ωB97M-V//ωB97X-D3(BJ) run on gaseous FeI2(CO)3⁻, anion of: tricarbonyldiiodoiron finished: 2S+1 (ground state) = 2
ωB97M-V//ωB97X-D3(BJ) run on gaseous MoCl4(PMe3)2⁺, cation of: tetrachlorobis(trimethylphosphine)molybdenum finished: 2S+1 (ground state) = 2
ωB97M-V//ωB97X-D3(BJ) run on gaseous MnO2F⁻, anion of: fluorodioxomanganese (remark: a ground state's spin is unsure) finished: 2S+1 (ground state) = 4
ωB97M-V//PBE0-D3(BJ) run on gaseous As(NMe2) (remark: spin-contaminated; a ground state's spin is unsure) finished: ground-state 2S+1 = 1
ωB97M-V//ωB97X-D3(BJ) run on gaseous Ta(NH2)3⁻, anion of: triamidotantalum (remark: more diffuse functions might bind the anion more; the ion is at best metastable) finished: 2S+1 (ground state) = 2
ωB97M-V//ωB97X-D3(BJ) run on gaseous MoO2 finished: multiplicity of the electronic ground state = 3
ωB97M-V//ωB97X-D3(BJ) run on gaseous P(CF3)⁻, anion of: (trifluoromethyl)phosphorus finished: 2S+1 (ground state) = 2
ωB97M-V//ωB97X-D3(BJ) run on gaseous MoH(CO), name: carbonylhydridomolybdenum finished: 2S+1 (ground state) = 6
ωB97M-V//PBE0-D3(BJ) run on gaseous Ir(acac)3, acac: acetylacetonato finished: ground-state 2S+1 = 1
ωB97M-V//PBE0-D3(BJ) run on gaseous Fe(MeCp)2 finished: ground-state 2S+1 = 1
ωB97M-V//ωB97X-D3(BJ) run on gaseous LuH2⁺, cation of: lutetium dihydride finished: 2S+1 (ground state) = 1
ωB97M-V//ωB97X-D3(BJ) run on gaseous IrO2Cl2⁻, anion of: dichlorodioxoiridium finished: 2S+1 (ground state) = 1
ωB97M-V//ωB97X-D3(BJ) run on gaseous LaCl2⁻, anion of: lanthanum dichloride finished: 2S+1 (ground state) = 1
ωB97M-V//ωB97X-D3(BJ) run on gaseous MnI(CO)2⁺, cation of: dicarbonyliodomanganese finished: 2S+1 (ground state) = 6
ωB97M-V//ωB97X-D3(BJ) run on gaseous Mo(NtBu)H2⁻, anion of: (tert-butylimido)dihydridomolybdenum finished: 2S+1 (ground state) = 4
ωB97M-V//PBE0-D3(BJ) run on gaseous Rh(acac)(cod), acac: acetylacetonate, cod: 1,5-cyclooctadiene finished: 2S+1 of the ground state = 1
ωB97M-V//ωB97X-D3(BJ) run on gaseous Ru(PF3)2⁺, cation of: bis(trifluorophosphine)ruthenium finished: 2S+1 (ground state) = 2
ωB97M-V//ωB97X-D3(BJ) run on gaseous Pd(O2CH)2, name: bis(formato)palladium finished: 2S+1 (ground state) = 1
ωB97M-V//ωB97X-D3(BJ) run on gaseous OsCl3⁻, anion of: osmium trichloride finished: 2S+1 (ground state) = 5
ωB97M-V//ωB97X-D3(BJ) run on gaseous RhCp(N2), name: (cyclopentadienyl)(dinitrogen)rhodium (remark: a ground state's spin is unsure) finished: 2S+1 (ground state) = 3
ωB97M-V//PBE0-D3(BJ) run on gaseous VF3 finished: ground-state 2S+1 = 3
ωB97M-V//ωB97X-D3(BJ) run on gaseous Ru(PF3)3⁺, cation of: tris(trifluorophosphine)ruthenium finished: 2S+1 (ground state) = 2
ωB97M-V//ωB97X-D3(BJ) run on gaseous WS2, name: tungsten disulfide (remark: a ground state's spin is unsure) finished: 2S+1 (ground state) = 3
ωB97M-V//ωB97X-D3(BJ) run on gaseous Cu(NH2)2⁻, anion of: diamidocopper finished: 2S+1 (ground state) = 1
ωB97M-V//ωB97X-D3(BJ) run on gaseous CuH(acac)⁺, rearranged, cation of: (acetylacetonato)hydridocopper finished: 2S+1 (ground state) = 1
ωB97M-V//PBE0-D3(BJ) run on gaseous Ga(OiPr) finished: ground-state 2S+1 = 1
ωB97M-V//ωB97X-D3(BJ) run on gaseous B(NH3)⁺, cation of: ammineboron finished: 2S+1 (ground state) = 1
ωB97M-V//PBE0-D3(BJ) run on gaseous In(C5Me5) finished: ground-state 2S+1 = 1
ωB97M-V//ωB97X-D3(BJ) run on gaseous Co(tmeda)Cl2, tmeda: tetramethylethylenediamine finished: multiplicity of the electronic ground state = 4
ωB97M-V//ωB97X-D3(BJ) run on gaseous CCl2Br⁻, anion of: bromodichloromethyl radical finished: 2S+1 (ground state) = 1
ωB97M-V//ωB97X-D3(BJ) run on gaseous Fe(acac)⁺, cation of: (acetylacetonato)iron finished: 2S+1 (ground state) = 5
ωB97M-V//ωB97X-D3(BJ) run on gaseous Ru(iPrCp), name: (isopropylcyclopentadienyl)ruthenium finished: 2S+1 (ground state) = 2